Calculated properties

crystal	space group	system	method	dNN(Nb–P) at q = +2 [Å]	off-center distance of the Nb dopant, charge state +2 [Å]	dNN(Nb–P) at q = +1 [Å]	off-center distance of the Nb dopant, charge state +1 [Å]	dNN(Nb–P) at q = 0 [Å]	off-center distance of the Nb dopant, charge state 0 [Å]
zinc-blende AlP	F-43m	Nb on Al's site	DD-RSH-CAM	2.40	0.09	2.42	0.08	2.45	0.05